At the revPBE level, an isolated sheet of hafnium telluride HfTe2 (P-3m1) (1 layer) shows a density of states within about 0.2 eV of the Fermi level of 0.282 states/eV per atom.
At the rSCAN level, an isolated sheet of Ge2P2Te (P-3m1) (1 layer) shows a density of states within about 0.2 eV of the Fermi level of 0.353 states/eV per atom.
At the PBEsol level, the (10-10) surface of Pd2Si (P-62m) (22.4 Å film) shows a density of states within about 0.2 eV of the Fermi level of 0.225 states/eV per atom.
According to PBEsol, the (100) surface of NbW2 (I4/mmm) (6.4 Å film) has a density of states within about 0.2 eV of the Fermi level of 0.922 states/eV per atom.